HfGeI6 (R3, rhombohedral) | DFT-HSE06 | calculated smallest valence-to-conduction band separation at the same k-point: 2.85 eV
PbTiS3 (Pnma) | DFT-HSE06 | calculated smallest valence-to-conduction band separation at the same k-point: 1.25 eV